formula & system & functional & remark & result \\
\hline
interstitial oxygen close to the interface of a-HfO$_2$ on 1L MoS$_2$ & 0.0 Å into the monolayer MoS2 from interface 2, bonded to 1 Hf + 1 S at charge 0, bonded to 1 Hf + 1 S at charge -2 & r²SCAN+rVV10 & one site in one model; a metastable level in HSE06; includes a wider rearrangement of the stack; not converged with the cell's size; the same calculation in HSE06 missed its lab check & 0/-1 transition energy above the valence-band top of single-layer MoS$_2$ 1.65 eV; -1/-2 transition energy above the valence-band top of single-layer MoS$_2$ 1.65 eV \\
an O vacancy with added 2 H near the interface of amorphous Al2O3 on monolayer MoS2 & 1.5 Å into the amorphous Al2O3 from interface 1 & HSE06+D3(BJ) & one site in one model; one charge is only metastable; includes a wider rearrangement of the stack; the defect moves or rebonds away from this site; this method missed its lab check & +2/0 transition energy above the valence-band top of single-layer MoS$_2$ 2.16 eV \\